•C≡Si3 defect near the interface of SiO2 on polar-face 4H-SiC in model 4, 0.7 Å into the 4H-SiC from interface 2, the C face, (000-1), of 4H-SiC against SiO2, total charge 0, reaction: C• + H2 → C-H + H | r²SCAN (remark: one path at one site in one model; the same calculation in HSE06 missed its lab check) | energy of the initial state relative to the neutral dangling bond alone and H2 in the gas: 0.01 eV | energy of the transition state relative to the neutral dangling bond alone and H2 in the gas: 0.42 eV | energy of the final state relative to the neutral dangling bond alone and H2 in the gas: 0.18 eV | reaction energy from separated reactants to separated products: 0.26 eV